Computed values

Q: What does HSE give for K2MgCl2I2 (I4/mmm) (at 1.5 gigapascals)?
A: The length of lattice vector a is 4.954 angstrom, the lattice parameter c is 17.34 angstrom, the crystallographic density Dx is 3.333 g/cm³ and the avg. NN distance rNN is 2.849 angstrom.

Task: estimate the GGA-PBEsol result for D019 Fe3Ga (P6_3/mmc) ((0001) biaxial strain, ε = -2%).
Answer: length of lattice vector a 4.992 angstrom, lattice parameter c 4.158 angstrom, crystallographic density Dx 8.782 g/cm³, avg. NN distance rNN 2.430 angstrom, min. Ga–1NN distance 2.496 angstrom and maximum distance from Ga to its first-shell neighbors 2.559 angstrom